Computed values

gaseous TiFCl2, name: dichlorofluorotitanium
functional: ωB97X-D3(BJ)
zero-point energy: 0.126 eV

surface step C2H4* + O* → CH2CH* + OH* on the (211) face of iridium
functional: optB88-vdW//rev-vdW-DF2
remark: the same calculation in rev-vdW-DF2 missed its lab check
activation energy relative to the separately adsorbed reactants: 1.79 eV